When ScCrV$_{2}$O$_{6}$ (P1) is calculated with r2SCAN+U, the electron effective mass m$_{e}$* at 20° from c is 23 m₀ and the electron effective mass along an axis tilted 13 degrees from [110] is 38 m₀.
When C$_{11}$H$_{12}$Cl$_{2}$ (P-1) is calculated with r2SCAN+rVV10, the electron effective mass along an axis tilted 2 degrees from [1−10] is 2.0 m₀ and the electron effective mass along an axis tilted 23 degrees from [110] is 19 m₀.
When Li$_{2}$Cr(PO$_{4}$)$_{2}$ (Cc) is calculated with r2SCAN+U, the electron effective mass along b is 1.2 m₀.
When Gd$_{2}$TeSe$_{2}$ (Immm) is calculated with r2SCAN+rVV10, the conduction-band effective mass along a is 0.29 m₀, the electron m* (∥ c) is 0.82 m₀ and the electron effective mass along b is 1.9 m₀.
When BaZnF$_{6}$ (R-3m) is calculated with r²SCAN, the m$_{n}$* parallel to the (001) plane is 7.7 m₀.
We ran r2SCAN+rVV10 on RbTlCl$_{3}$ (R-3) and found that its m$_{n}$* parallel to the (001) plane is 0.50 m₀ and its electron m* (∥ c) is 0.85 m₀.
When K$_{3}$Er$_{2}$YSe$_{6}$ (C2/m) is calculated with r2SCAN+rVV10, the conduction-band effective mass along a is 0.46 m₀, the electron effective mass along b is 0.46 m₀ and the conduction-band effective mass normal to the (001) plane is 0.72 m₀.
We ran r²SCAN on Cs2AgH3 (C2/c) and found that its electron effective mass along b is 0.57 m₀, its effective electron mass at 13° to the a direction is 0.61 m₀ and its electron effective mass at 13° from the normal to the ab plane is 0.97 m₀.
When ZnMn3O6 (P21/c) is calculated with r2SCAN+U, the conduction-band effective mass along a is 2.8 m₀, the conduction-band effective mass normal to the (001) plane is 4.2 m₀ and the electron effective mass along b is 5.1 m₀.
We ran r2SCAN+rVV10 on Rb$_{2}$CuAuS$_{2}$ (C2/m) and found that its electron effective mass m$_{e}$* at 5° from c is 0.15 m₀, its electron effective mass along b is 1.1 m₀ and its electron effective mass at 5° from the normal to the bc plane is 1.8 m₀.
When RbPd$_{2}$Se$_{3}$ (P-3m1) is calculated with r2SCAN+rVV10, the m$_{n}$* parallel to the (001) plane is 0.37 m₀ and the electron m* (∥ c) is 16 m₀.
We ran r2SCAN+rVV10 on KLiInAs$_{2}$ (C2/m) and found that its electron effective mass along b is 0.072 m₀, its electron effective mass m$_{e}$* at 9° from c is 0.20 m₀ and its electron effective mass at 9° from the normal to the bc plane is 0.26 m₀.
When YCrF$_{7}$ (P2$_{1}$/c) is calculated with r2SCAN+U, the conduction-band effective mass along a is 13 m₀ and the electron effective mass along b is 28 m₀.
When RbCuCl$_{3}$ (C2/c) is calculated with r2SCAN+rVV10, the effective electron mass at 17° to the a direction is 7.7 m₀, the electron effective mass along b is 21 m₀ and the electron effective mass at 17° from the normal to the ab plane is 41 m₀.
We ran r2SCAN+U+rVV10 on TlBiCoCl$_{6}$ (P312) and found that its m$_{n}$* parallel to the (001) plane is 20 m₀ and its electron m* (∥ c) is 37 m₀.
We ran r2SCAN+rVV10 on Cs$_{2}$ZnPdCl$_{6}$ (I4/mmm) and found that its m$_{n}$* parallel to the (001) plane is 2.4 m₀ and its electron m* (∥ c) is 1.2 m₀.
We ran r²SCAN on Ag$_{2}$CuMgF$_{6}$ (P2$_{1}$/c) and found that its electron effective mass along b is 8.4 m₀ and its conduction-band effective mass along a is 13 m₀.
When Rb3Al2(PO4)3 (Cmc21) is calculated with r²SCAN, the electron m* (∥ c) is 0.51 m₀, the electron effective mass along b is 0.52 m₀ and the conduction-band effective mass along a is 0.52 m₀.
We ran r²SCAN on In$_{2}$SiClF$_{5}$ (I4mm) and found that its m$_{n}$* parallel to the (001) plane is 1.5 m₀ and its electron m* (∥ c) is 0.35 m₀.
We ran r²SCAN on orthorhombic Ag$_{2}$SO$_{4}$ and found that its electron m* (∥ c) is 0.41 m₀, its electron effective mass along b is 0.50 m₀ and its conduction-band effective mass along a is 0.56 m₀.
When ThOSe (P4/nmm) is calculated with r²SCAN, the m$_{n}$* parallel to the (001) plane is 0.40 m₀ and the electron m* (∥ c) is 1.1 m₀.
We ran r2SCAN+rVV10 on C$_{14}$H$_{8}$Cu$_{2}$N$_{6}$O (C2/c) and found that its electron effective mass along an axis tilted 10 degrees from [101] is 1.3 m₀, its electron effective mass along an axis tilted 12 degrees from [10−1] is 4.5 m₀ and its electron effective mass along b is 9.1 m₀.
We ran r2SCAN+rVV10 on C$_{13}$H$_{10}$CdCl$_{2}$N$_{6}$ (P-1) and found that its electron effective mass along an axis tilted 9 degrees from [101] is 1.8 m₀, its electron effective mass m* along a direction tilted 5° from the reciprocal axis b* is 2.4 m₀ and its electron effective mass along an axis tilted 19 degrees from [10−1] is 5.3 m₀.
When CaV$_{2}$(PO$_{4}$)$_{2}$ (C2/c) is calculated with r2SCAN+U, the electron effective mass along b is 0.59 m₀, the effective electron mass at 10° to the a direction is 3.6 m₀ and the electron effective mass at 10° from the normal to the ab plane is 8.0 m₀.
We ran r2SCAN+U on RbK2VF5 (No. 71) and found that its electron m* (∥ c) is 0.57 m₀, its electron effective mass along b is 0.60 m₀ and its conduction-band effective mass along a is 0.60 m₀.
When C$_{14}$H$_{15}$NO$_{5}$S (Cc) is calculated with r2SCAN+rVV10, the electron effective mass at 2° from the normal to the bc plane is 9.0 m₀ and the electron effective mass m$_{e}$* at 2° from c is 33 m₀.
We ran r2SCAN+rVV10 on Sb$_{2}$S$_{3}$ (R-3m) and found that its m$_{n}$* parallel to the (001) plane is 0.18 m₀ and its electron m* (∥ c) is 1.8 m₀.
We ran r2SCAN+rVV10 on AgCuIn2Te4 (I-42m) and found that its m$_{n}$* parallel to the (001) plane is 0.055 m₀ and its electron m* (∥ c) is 0.056 m₀.
We ran r²SCAN on Ag$_{2}$PdF$_{6}$ (P4$_{2}$/mnm) and found that its m$_{n}$* parallel to the (001) plane is 0.93 m₀.
When RbAcSe$_{2}$ (R-3m) is calculated with r2SCAN+rVV10, the m$_{n}$* parallel to the (001) plane is 0.53 m₀ and the electron m* (∥ c) is 0.62 m₀.
When K$_{4}$CePu$_{3}$O$_{12}$ (P-1) is calculated with r²SCAN, the m$_{e}$* along [1−10] is 10 m₀ and the m$_{e}$* along [110] is 23 m₀.
When SnGe$_{2}$Si (I-42d) is calculated with r²SCAN, the m$_{n}$* parallel to the (001) plane is 0.15 m₀ and the electron m* (∥ c) is 0.19 m₀.